| Crystal | Symmetry | Method | Excess enthalpy over a mechanical mixture of F222 ZnCdAs4 and F222 ZnHgAs4 [meV atom⁻¹] |
|---|---|---|---|
| orthorhombic Zn2CdHgAs8 | C222 | r2SCAN meta-GGA | 0.258 |